{"compound": "β-Si3N4(0001) with 6.0 NH2/nm² and 6.0 NH/nm²", "system": "band of the C-C stretch of CH bonded to two C (mixed with the Si-C stretch of C bonded to two C and Si; bend of CH bonded to two C; the 3rd highest in wavenumber of 3 such; one mode per cell) at the reacting site after the step N-H* + SiPh(OMe)3 → N-SiPh(OMe)2* + MeOH, 1.5 nm² cell", "method": "r²SCAN+rVV10", "remark": "the product may have lower forms", "mean length of the stretching bonds [Å]": 1.398, "Cartesian force constant between the bond's two atoms (along the bond) [eV/Å²]": 30.8, "share of the named motion in the band [%]": 35}